First-principles data

HgBr2 (Cmc21)
functional: HSE06+D3
calculated band gap: 3.41 eV
measured: band gap 3.5 eV

Ca2 Ge1 Pt2 (C2/c)
functional: r2SCAN, for the best-conducting or the mean polarisation
energy of the lowest plasmon for the best-conducting or the mean polarisation: 12.59 eV

ThRhSi3 (I4mm)
functional: DFT (r2SCAN)
volume: 17.6 Å³/atom

Rb2 Se4 Ti1 Zn1 (C2)
functional: DFT (r2SCAN)
magnetic moment: 0.00 μB/atom